DFT results

With r²SCAN, we obtain for ZnCdSnGeAs4 in P1 an E_form of -0.20 eV/atom.

Calculations on IrNi6Ag5 in Immm with PET-OMat-S (machine-learned potential) yield a Hill shear modulus of 50.20 GPa, a Young's modulus (Voigt–Reuss–Hill average) of 134.6 GPa, a maximum phonon frequency at Γ (simulation cell) of 227.9 1/cm, a νH of 0.341, a longitudinal sound velocity vl (polycrystalline) of 4.389 km s⁻¹ and a polycrystalline shear wave velocity of 2.158 km s⁻¹.

Calculations on the neutral Ni_Pt defect in Hf3Pt2NiAl3 in P31m (supercell of 27 atoms) with r²SCAN yield a mean outward displacement of first-shell atoms from the defect site of -0.054 Å and a largest displacement magnitude among host-lattice atoms of 0.081 Å.

Calculations on the (110) surface plane of NiSnSb in Pmn2_1 (8.7 Å slab) with HSE yield an electronic density of states near the Fermi level (within about 0.2 eV) of 0.316 states/eV per atom.

Calculations on ZrPtPd2 in P4/mmm with HISS yield an average volume per atom of 15.9 Å^3/atom.

Calculations on the Sn_Sb defect in SbSeCl in R-3m (substitution level 1/8) with HISS (remark: doubtful: the moment doesn't fit the electron count, so bands are partly filled on this k-mesh) yield a calculated widest band gap in the vicinity of the Fermi level of 0.502 eV, a calculated E_LUMO − E_HOMO of 0.000 eV, a net spin magnetization integrated over the cell of 0.500 Bohr magnetons and a largest on-site spin moment of 0.126 Bohr magnetons.

With MS-B86bl, we obtain for Ba4Ge2O in P2_1/m an electronic density of states near the Fermi level (within about 0.4 eV) of 0.303 states/eV per atom.

Calculations on the neutral Va_La defect (next to 1 Ag, 4 Al and 9 La) in La4AgAl in P4/mmm (supercell of 24 atoms) with BEEF-vdW yield an electronic density of states near the Fermi level (within about 0.4 eV) of 1.183 states/eV per atom.

With optB88-vdW, we obtain for the (101) surface plane of SrCa2Zn3 in P4/mmm (10.5 Å slab) a work function φ of 3.11 eV.

With HSE, we obtain for the Cd_In defect (site 2 of 4) in In4Au3SnBi in P3m1 (substitution level 1/16) an electronic density of states near the Fermi level (within about 0.4 eV) of 0.319 states/eV per atom.

With HSE, we obtain for the (110) surface of FeCo2 in C2/m (13.6 Å film) a calculated band-gap energy of 0.00 eV.

Calculations on the N_O defect (next to 2 Ta) in Sr2TaNb4O9 in P4/mmm (substitution level 1/18) with HSE (remark: doubtful: it includes the strain energy of another functional's geometry) yield a substitution energy of 2.28 eV.

With r²SCAN, we obtain for the (110) surface plane of LuZn2 in Imma (7.3 Å slab) a specific surface energy of 1.56 J m-2.

With rVV10, we obtain for a two-dimensional crystal of GeI2 in P6_3mc (4 ML) a CBM depth below vacuum of 4.07 eV.

Calculations on the (11-20) surface plane of BaPdZn2 in R3m (8.8 Å slab) with r²SCAN yield a work function φ of 2.91 eV.

With HSE, we obtain for the (0001) surface plane of LaLuO3 in R-3 (10.2 Å slab) an ionization potential of 3.48 eV.

Calculations on the (010) surface plane of NdY3S6 in P2_1/m (5.9 Å slab) with GGA-PBEsol yield a mean distance to the closest neighbouring atom of 2.613 Å, a separation of the film's two opposite outermost atomic planes of 6.296 Å and a shortest interatomic contact of 2.501 Å.

Calculations on the (100) surface plane of Nb2MnSi2 in P4/mbm (12.6 Å slab) with r2SCAN+rVV10 (remark: not the ground state) yield an electronic density of states near the Fermi level (within about 0.2 eV) of 0.536 states/eV per atom, a DOS spin polarization near EF of 11.70 % and a largest on-site spin moment of 3.874 Bohr magnetons.

With r2SCAN+SOC, we obtain for La3Sb in Pm-3m (remark: doubtful: it includes the strain energy of another functional's geometry) an E_form of -0.73 eV/atom.

Calculations on the neutral Nb_Ru defect in Nb2MoRu in P4/mmm (supercell of 32 atoms) with SOGGA yield an electronic density of states near the Fermi level (within about 0.4 eV) of 0.557 states/eV per atom.

Calculations on the Br_S defect in spinel Lu2FeS4 (substitution level 1/16) with HSE yield an electronic density of states near the Fermi level (within about 0.4 eV) of 0.075 states/eV per atom, a DOS spin polarization near EF of -92.19 %, a net spin magnetization integrated over the cell of 15 Bohr magnetons and a largest on-site spin moment of 3.627 Bohr magnetons.

Calculations on In3GaAl4As8 in Pm with vdW-DF2 yield an E_form of -0.42 eV/atom.

With r²SCAN, we obtain for the C_N defect in V4N2PAs in P-6m2 (substitution level 1/8) a substitution energy of 0.67 eV.

With HISS, we obtain for AgCuFe2O4 in P-6m2 a calculated widest band gap in the vicinity of the Fermi level of 2.289 eV, a calculated E_LUMO − E_HOMO of 2.289 eV and a largest on-site spin moment of 4.241 Bohr magnetons.